First-principles data

hybrid DFT (HSE06) run on SiO2 on Si0.75Ge0.25(001) strained to Si, Si dangling bond (backed by two Si and one Ge, a model of the Pb1 centre) with N in place of the Si near the interface, 1.0 Å into the Si0.75Ge0.25 from interface 1 (remark: one site in one model; shallow levels aren't counted) finished: charge state stable throughout the band gap of Si0.75Ge0.25 = 0.00 e